First-principles data

* 5-layer stack of BN in Ab Bc Cb Ba Ab stacking, atomic planes listed from the bottom, A/B/C for anions and a/b/c for cations: HSE06 on r2SCAN+rVV10 geometries (remark: not checked against measurements) computed band gap 5.4 eV
* As2Se3 (C2/m), Sn-for-Se substitution, 4i Wyckoff site, 3 As neighbours, mean distance 2.64 Å: hybrid DFT (HSE06) shortest Sn–As bond length, q = 0 2.73 Å, off-center displacement of Sn (charge state 0) 0.31 Å, shortest Sn–As bond length, q = -2 2.68 Å, off-center displacement of Sn (charge state -2) 0.24 Å
* the gas-phase reaction Zn(EtCp)2 → Zn(EtCp) + EtCp: a collision-limit estimate on ωB97M-V//PBE0-D3(BJ) (remark: not checked against measurements) upper limit of log10 k∞ (k∞ in s⁻¹) at 200 °C -6.6, upper limit of log10 k∞ (k∞ in s⁻¹) at 300 °C -1.8, upper limit of log10 k∞ (k∞ in s⁻¹) at 400 °C 1.5
* Si (Fd-3m), ordered alloy with In substituting for 1 of 16 Si atoms, neutral Si15In supercell, space group F-43m, (111)[11-2] shear, all other stress components relaxed: RPBE (remark: not checked against measurements; earlier instabilities weren't tested) τ_ideal (true shear stress, first peak) 6.21 GPa, shear strain (engineering) at peak stress 28 %, solute-induced relative change in the ideal shear strength (ISS) of the host -20.4 %
* hydroxylated monoclinic ZrO2(-111) facet bearing 4.5 bridging OH groups per square nanometer, reaction AcOH → OAc* + H* (by O-H scission; AcOH = acetic acid), 10 Pa gas pressure, 1.33 nm² cell: transition-state theory on ωB97M-V//r2SCAN+rVV10 (remark: r2SCAN+rVV10 missed its lab check on sticking probabilities; includes a rearrangement of the surface; no saddle was found; the product can fall back, so it assumes a further step that takes 1 s; with estimated vibrations) log10 of the net rate per site in s⁻¹ at 150 °C, ignoring competing reactions 4.4, log10 of the net rate per site in s⁻¹ at 250 °C, ignoring competing reactions 1.8, log10 of the net rate per site in s⁻¹ at 350 °C, ignoring competing reactions -0.5, log10 of the net rate per site in s⁻¹ at 450 °C, ignoring competing reactions -2.1
* beta-Si3N4 (P63/m), Mg–C complex (Mg_Si–C_Si), charge -2, atom: C with 3 N at 1.32 to 1.43 Å, part of the defect: PBEsol ΔSCF on r2SCAN geometries (remark: such values missed their lab check; less sure, as charge may have moved towards the hole) C 1s core-level shift with respect to C_Si in the 0 charge state -1.94 eV
* the gas-phase dissociative ionization e⁻ + ZnCl(OMe) → ZnCl + OCH3⁺ (rearranged) + 2 e⁻: CCSD(T)//ωB97X-D3(BJ) (remark: not checked against measurements) thermochemical onset at 0 K 10.82 eV
* dissociative electron attachment to gas-phase Co(CO)(NO)(OH2) producing Co(CO)(OH2)⁻ and NO: PBE0-D3(BJ)//ωB97X-D3(BJ) (remark: not checked against measurements; a ground state's spin is unsure) thermochemical onset at 0 K 1.41 eV
* an O vacancy with added H near the interface of amorphous SiO2 on amorphous InGaZnO4 (model 2), 1.7 Å into the amorphous SiO2 from interface 1: hybrid DFT (HSE06) (remark: one site in one model; the passivant doesn't stay bonded at the defect) net spin polarization N↑ − N↓ in charge state +3 0.00 μB, d(H–O), shortest bond of the H atom, q = +3 0.973 Å, q_IAO(H), charge state +3 0.40 e
* SiMe3(OMe) adsorbed on TiN(111), with a full layer of O in the places of the next N, coverage 1.08 per nm², intact: vdW-DF2 (remark: not checked against measurements; an idealized termination; a bond of the surface opens) adsorption energy, negative when adsorption is favourable -1.35 eV
* HF attack on cluster-modeled low-k organosilicate (SiF3-CH3) in water with Si-C bond rupture, 6 additional explicit water molecules, 1 M etchant, associative mechanism: PBE0-D3(BJ)/SMD//B3LYP-D4 (remark: this method missed its lab check) ΔG(separated reactants → product complex) at 25 °C -68.9 kJ mol⁻¹
* an O vacancy near the interface of Si4O5N2 on Si(001), 4.7 Å into the amorphous Si4O5N2 from interface 1, total charge 0, reaction: among the atoms of Si-Si + H2, a step that breaks H-H and forms Si-H and Si-H: DFT (r2SCAN) (remark: one path at one site in one model; a more direct path may be much lower; may include a change elsewhere in the stack; not checked against measurements) ETS relative to neutral site + H2(g) 1.28 eV
* conversion of Cl2 and Si(OH)2(GeH3)2 to SiCl(OH)2(GeH3) and GeH3Cl in an aqueous medium, undissociated species, c = 1 mol/L, pure H2O as implicit solvent only: ωB97M-V/SMD//B3LYP-D4 (remark: checked against only a few measurements) change in Gibbs energy on reaction at 25 °C -364.3 kJ mol⁻¹, ΔE_elec of reaction -365.4 kJ mol⁻¹
* polar orthorhombic (Pca21) Hf0.5Zr0.5O2 with Ca on 6.25% of the cation sites and compensating vacancies on 3.12% of the O sites, zero pressure, one Hf15Zr15Ca2O62 SQS: r2SCAN+rVV10 (remark: not checked against measurements) direction-averaged optical permittivity 4.76
* alpha-quartz SiO2, P-for-Si substitution, total spin moment of 0 μB in the +1 charge state and 1 μB in the 0 charge state: HISS (remark: one charge is never the lowest (negative U); the carrier changes its orbital on the way; from an extrapolated curve; such barriers missed their lab check, and real ones can be far lower) classical activation energy for electron capture at charge +1, from the CC diagram 0.50 eV, Marcus barrier for conduction-band electron capture by the +1 charge state 0.41 eV, Marcus hole-capture barrier, q = 0 0.50 eV
* cyclo[CH(SiI3)CHCHCHCH]* → cyclo[CH(SiI2)CHCHCHCH]* + I* on Si-terminated tetragonal MoSi2(112): r2SCAN+rVV10//rev-vdW-DF2 (remark: the same calculation in rev-vdW-DF2 missed its lab check; the barrier may be too low, as DFT didn't follow the whole path) Ea from the adsorbed reactant 0.63 eV, apparent activation barrier, referenced to the gas-phase reactant -1.61 eV
* clean (101) facet of anatase-phase TiO2, ordered monolayer of the phosphonic acid C11H25O4P (R-PO(OH)2 → RPO3H* + H*, R = 11-hydroxyundecyl, H* on a surface anion), 2-molecule cell, 3.45 molecules/nm²: rev-vdW-DF2 (remark: this kind of calculation missed its lab check) height of the monolayer's topmost atom above that of the uncoated surface, excluding hydrogen atoms 11.6 Å
* reaction Ru(Me-amd)* + O* → Ru(CH3NC(CH3)NCH2)* + OH* on Ru(0001), Me-amd: N,N'-dimethylacetamidinate: harmonic transition-state theory on rev-vdW-DF2 (remark: this method missed its lab check on barriers; the barrier may be too low, as DFT didn't follow the whole path) log10 of the site-normalized forward rate constant in s⁻¹ at unit coverages, 200 °C -1.7, log10 of the site-normalized forward rate constant in s⁻¹ at unit coverages, 300 °C 1.2, log10 of the site-normalized forward rate constant in s⁻¹ at unit coverages, 400 °C 3.2, log10 of the reverse reaction rate per site in s⁻¹ at unit coverages and 300 °C 2.3
* wurtzite AlN (0001) film sandwiched between short-circuited SrO-terminated SrVO3(001) electrodes, 8 cation planes thick, cubic perovskite SrVO3 strained to fit the film, single domain: LDA on r2SCAN+rVV10 geometries (remark: the same calculation in HSE06 missed its lab check; an electrode reconstructed; an interface reacted; sensitive to spin; a band edge is near the Fermi level in r2SCAN+rVV10, so carriers may spill into the film) n-type SBH (polarization away from the interface) 4.10 eV, Schottky barrier for electrons ΦBn (P toward the contact) 0.05 eV, hole barrier Φh at the interface with negative bound polarization charge 0.06 eV, Φp (P pointing toward the interface) 4.11 eV
* 4H-SiC:Sb (P63mc, [Sb] = 3.0×10²¹ cm⁻³, 6.25% of Si sites), neutral dopant in a periodic supercell, quasi-cubic site with 4 C neighbors, undoped r2SCAN lattice parameters, 3m site symmetry, without SOC: LAK on r2SCAN geometries (remark: the same calculation in HSE06 missed its lab check; another form is close in energy, and other methods may prefer it) computed Eg(charged) − Eg(neutral) for the undoped host with as many extra electrons in jellium -0.080 eV, optical effective mass for the same electron doping modelled by a uniform neutralising background instead of dopants 0.517 m_e, Drude plasma frequency of the pristine host with the same electron concentration and a uniform compensating background 2.84 eV
* vapor-phase conversion of MoBr4 and BH3 into MoHBr3 and BH2Br by exchange of ligands: ωB97M-V//ωB97X-D3(BJ) (remark: not checked against measurements) molar reaction enthalpy ΔrH at T = 298 K 21.8 kJ mol⁻¹, Gibbs free energy of reaction at 100 °C and 1 bar 8.6 kJ mol⁻¹, Gibbs free energy of reaction at 200 °C and 1 bar 4.4 kJ mol⁻¹, Gibbs free energy of reaction at 300 °C and 1 bar 0.1 kJ mol⁻¹, Gibbs free energy of reaction at 400 °C and 1 bar -4.4 kJ mol⁻¹
* InGaZnO4 in the amorphous phase, Zn atom (neighbours O at 1.95, 1.99, 2.05 and 2.13 Å; H at 1.69 Å; nearest metal Ga at 2.89 Å; 1.69 Å from the defect) at interstitial H (charge -1; as H on metal; nearest metals Zn at 1.7 Å, In at 1.8 Å, Ga at 2.9 Å, Zn at 3.0 Å and In at 3.2 Å): LAK ΔSCF on r2SCAN geometries (remark: not checked against measurements; a learned potential made the glass; usually not the lowest form at this charge; includes a lasting rearrangement of the glass; without the cell's charged background, about 0.2 eV higher per unit of positive charge) Zn 2p core-level binding energy shift relative to the Zn average in the defect-free film -0.54 eV
* amorphous In-Ga-Zn oxide (In:Ga:Zn = 10:1:1), O atom (bonded to 4 In; 3.06 Å from the defect) at interstitial H (charge -1; as H on metal; nearest metals In at 1.8 Å, In at 1.8 Å, In at 3.2 Å, In at 3.3 Å and In at 3.5 Å): DFT (r2SCAN) (remark: such values missed their lab check; a learned potential made the glass; usually not the lowest form at this charge; includes a lasting rearrangement of the glass) ¹⁷O NMR quadrupolar coupling parameter C_Q -2.84 MHz, EFG asymmetry parameter η 0.52
* Ir(111)-supported Ru6 cluster, most stable cluster geometry obtained, surface reaction not included: r2SCAN+rVV10 (remark: this method missed its lab check; the program warned about an electronic state) energy gain per atom on clustering of isolated adatoms (positive if clustering is favorable) 0.67 eV, energy cost of splitting off one atom as an isolated adatom 1.09 eV, E_f/atom, referenced to the bulk metal 1.05 eV, average energy per atom needed to remove all atoms of the cluster from the surface to vacuum as free atoms 5.62 eV, energy cost of dividing into two surface-bound clusters with 4 and 2 atoms 1.68 eV, energy cost of dividing into two surface-bound clusters with 3 and 3 atoms 1.47 eV